| Formula | Space group | Method | Energy of formation [eV per atom] | measured |
|---|---|---|---|---|
| TiCu3 | Pmmn, No. 59 | r²SCAN | -0.10 | - |
| TaNbO2N2 | P21 | r²SCAN | -2.08 | - |
| La2Y2O | P4/mmm, No. 123 | r²SCAN | -1.23 | - |
| HfVAs | Pnma, No. 62 | r²SCAN | -0.89 | - |
| Fe2P-type palladium silicide | - | r²SCAN | -0.68 | formation enthalpy -0.8297 eV/atom |
| Sc10Ge3Te3 | P-62m, No. 189 | r²SCAN | -0.92 | - |
| BaS3 (barium trisulfide) | Aea2, No. 41 | r2SCAN+rVV10 | -1.27 | - |
| Sr3(AsO4)2 (strontium arsenate) | R-3m, No. 166 | r2SCAN+rVV10 | -2.58 | formation enthalpy -3317.1 kJ/mol (298 K) |